formula & system & method & remark & net Ni gain per ALD cycle at a substrate temperature of 200 °C [atoms/nm²] & net Ni gain per ALD cycle at a substrate temperature of 300 °C [atoms/nm²] & net Ni gain per ALD cycle at a substrate temperature of 400 °C [atoms/nm²] \\
\hline
thermal ALD of Ni on Ni(111) from Ni(acac)2, then O3, then H2 & doses: 10 Pa for 2 s then 100 Pa for 10 s then 100 Pa for 10 s, with 5 s purges, acac: acetylacetonate & a mean-field microkinetic model on r2SCAN+rVV10//rev-vdW-DF2 (worse than guessing on published processes) & this model missed its lab check; the model has no sink for the precursor's carbon, so any that stays limits growth; self-limited growth & 1.1 & 1.6 & 1.6 \\